Crystal; Space group; System; Theory; Remark; Result; experiment
delafossite LaCuO2; R-3m; -; r2SCAN with HSE06 band edges; -; "p-type limit of EF − EV 0.51 eV; n-type Fermi-level limit below the conduction band edge 1.16 eV"; -
Zr3PdPt2In2Ga(010) surface; Amm2; outermost layer half a plane of ZrPdGa, subsurface In; DFT (r2SCAN); -; work function 4.14 eV; -
theta-Al2O3; -; complex of hydrogen in an interstitial position and a substitutional hafnium impurity at the aluminum site (H_i–Hf_Al); hybrid DFT (HSE06); -; "pairing energy (energy cost of separating the pair) for Hf_Al^+1 + H_i^+1 -> (Hf_Al–H_i)^+2 -0.55 eV; pairing energy (energy cost of separating the pair) for Hf_Al^+1 + H_i^-1 -> (Hf_Al–H_i)^0 1.28 eV; pairing energy (energy cost of separating the pair) for Hf_Al^0 + H_i^-1 -> (Hf_Al–H_i)^-1 0.79 eV; pairing energy (energy cost of separating the pair) for Hf_Al^-1 + H_i^-1 -> (Hf_Al–H_i)^-2 0.10 eV"; -
AgZnInTe3; Cm; indium antisite on the zinc site (InZn), at the chemical potential limit most favorable to the defect; r2SCAN+rVV10 with HSE06 band edges; -; "formation energy in the +1 charge state with the Fermi level at the valence band maximum -0.21 eV; formation energy in the 0 charge state with the Fermi level at the valence band maximum 0.80 eV; formation energy in the -1 charge state with the Fermi level at the valence band maximum 2.27 eV"; -
NaY(PO4)F; C2/m; S on F's site; r2SCAN with HSE06 band edges; further charges may be stable; "N_unpaired (q = +3) 0.00; N_unpaired (q = +2) 1; N_unpaired (q = +1) 0.00; N_unpaired (q = 0) 1; N_unpaired (q = -1) 0.00"; -
KMgPO4·H2O(100) surface; Pmn2_1; outermost layer O, subsurface H, from the bulk band edges; hybrid DFT (HSE06); -; electron affinity χ 0.67 eV; -
Ti1.167Nb3.833Te4; I4/m; random substitutional alloy; DFT (r2SCAN); -; enthalpy of formation -0.55 eV/atom; -
LaY7O12(011) surface; I2_12_12_1; outermost layer YO3, subsurface 2 Y, from the bulk band edges; DFT (r2SCAN); -; electron affinity χ 0.73 eV; -
Y5Ir2O12(001) surface; C2/m; outermost layer YO2, subsurface 2 O, from the bulk band edges; DFT (r2SCAN); -; electron affinity χ 4.26 eV; -
C12H8Ag2FeN8(001) surface; C2/c; outermost layer half a plane of Ag, subsurface CH; r2SCAN+rVV10; -; Ag surface-atom displacement along the outward normal, referenced to the slab center -0.80 Å; -
α-AgSbS2; C2/c; substitutional tellurium impurity at the antimony site (TeSb), at the chemical potential limit most favorable to the defect; r2SCAN with HSE06 band edges; -; "formation energy in the +1 charge state with the Fermi level at the valence band maximum -0.46 eV; formation energy in the 0 charge state with the Fermi level at the valence band maximum 0.81 eV; formation energy in the -1 charge state with the Fermi level at the valence band maximum 1.81 eV"; -
AgB3O5; Pna21; (010) surface, ending in BO over O, from the bulk band edges; hybrid DFT (HSE06); -; valence band maximum below the vacuum level 7.61 eV; -
Ca2PdGe3(20-21) surface; P6/mmm; outermost layer PdGe3, subsurface 4 Ca; DFT (r2SCAN); -; azimuthally averaged tensile surface stress 0.5 N/m; -
Sr2ScAlSe5(100) surface; Cmc2_1; outermost layer Sr2ScAlSe5, subsurface Sr2ScAlSe5, from the bulk band edges; hybrid DFT (HSE06); -; valence band maximum below the vacuum level 5.46 eV; -
CuP2Se; Pbca; I on Se's site, in the growth that favours it most; r2SCAN+rVV10 with HSE06 band edges; -; E_form (EF at midgap) 1.68 eV; -
ZnSnSb2; I-42d; hydrogen in an interstitial position (H_i), at the chemical potential limit most favorable to the defect; r2SCAN+rVV10 with HSE06 band edges; -; E_form (EF at midgap) 1.78 eV; -
Zr2InN(10-11) surface; R-3m; outermost layer half a plane of N, subsurface Zr; DFT (r2SCAN); -; surface formation energy 1.62 J m⁻²; -
MgO; Fm-3m; substitutional scandium impurity at the magnesium site (ScMg); hybrid DFT (HSE06); -; "total magnetic moment in charge state +1 0 μB; total magnetic moment in charge state 0 1 μB"; -
Ca2Pt2Al(110) surface; C2/c; outermost layer Ca, subsurface Pt; DFT (r2SCAN); -; surface formation energy 1.03 J m⁻²; -
KF·2H2O; Pmc21; interstitial F, in the growth that favours it most; r2SCAN+rVV10 with HSE06 band edges; -; "formation energy in the +1 charge state with the Fermi level at the valence band maximum 1.41 eV; formation energy in the 0 charge state with the Fermi level at the valence band maximum 2.59 eV; formation energy in the -1 charge state with the Fermi level at the valence band maximum 4.78 eV"; -
Bi12SnO20; I23; (110) surface, ending in half a plane of Bi over 3 O, from the bulk band edges; hybrid DFT (HSE06); -; valence band maximum below the vacuum level 6.15 eV; -
FeSi4As4; P1; substitutional tellurium impurity at the arsenic site (TeAs), Wyckoff site 1a, x = 0.33, y = 0.23, z = 0.77; r2SCAN with HSE06 band edges; further charges may be stable; "ε(+1/-1) − Ev 1.68 eV; Ec − ε(+1/-1) 0.06 eV"; -
SrEr2S4; Pnma; -; DFT (r2SCAN); 4f levels left out; calculated smallest direct gap 2.20 eV; band gap = 3.54 eV (orthorhombic)
Ag2Cu(NO3)4(011) surface; P-1; outermost layer 2 O, subsurface O; DFT (r2SCAN); -; surface formation energy 0.12 J m⁻²; -
rutile MgF2; P4_2/mnm; substitutional lithium impurity at the magnesium site (LiMg), at the chemical potential limit most favorable to the defect; r2SCAN with HSE06 band edges; further charges may be stable; "formation energy in the 0 charge state with the Fermi level at the valence band maximum 0.96 eV; formation energy in the -1 charge state with the Fermi level at the valence band maximum 3.85 eV"; -
MgBeS2; I-42d; interstitial beryllium (Be_i); r2SCAN with HSE06 band edges; -; "N_unpaired (q = +2) 0.00; N_unpaired (q = +1) 1; N_unpaired (q = 0) 0.00"; -
GaAl7N8; Cm; N on Ga's site; DD-RSH-CAM; -; "ε(+2/+1) − Ev 1.75 eV; Ec − ε(+2/+1) 4.30 eV; ε(+1/0) − Ev 2.92 eV; Ec − ε(+1/0) 3.13 eV; ε(0/-1) − Ev 3.30 eV; Ec − ε(0/-1) 2.75 eV"; -
Ga3AlN4; P-43m; substitutional silicon impurity at the gallium site (SiGa); hybrid DFT (HSE06); -; "ε(+1/0) − Ev 3.59 eV; Ec − ε(+1/0) 0.04 eV"; -
Mo(S1−xTex)2 (x = 0.8835); P6_3/mmc; random substitutional alloy; hybrid DFT (HSE06); -; "calculated band gap with SOC 1.25 eV; calculated smallest direct gap 1.46 eV; calculated bowing constant of the band gap 0.14 eV"; -
CoP3; Im-3; substitutional nitrogen impurity at the phosphorus site (NP), at the chemical potential limit most favorable to the defect; r2SCAN with HSE06 band edges; -; formation energy in the 0 charge state with the Fermi level at the valence band maximum 2.71 eV; -
InAl3P4; P-43m; substitutional oxygen impurity at the phosphorus site (OP); r2SCAN with HSE06 band edges; further charges may be stable; FWHM at 300 K of the luminescence from hole capture by a centre of charge -1 0.43 eV; -
Ni2V2O7(100) surface; P2_1/c; outermost layer O, subsurface O, from the bulk band edges; hybrid DFT (HSE06); -; electron affinity χ 5.32 eV; -